Compound & Symmetry & System & Functional & Remark & Change in the relaxed work of separation per Ge atom (its segregation energy from the crystal to the new surface, negative if it embrittles) [eV] & Relative change in the relaxed work of separation (from the pure crystal's) [%] \\
\hline
Mo & Im-3m & cleavage through a sheet of Ge on Mo sites in the (100) plane, 2.52 Ge per nm² or 1 per 4 primitive cells of the plane, neutral cell, cut between atomic planes 1.58 Å apart & RPBE on rescaled r2SCAN geometries & the same calculation in r2SCAN missed its lab check; may be of another magnetic state & -1.92 & -12.8 \\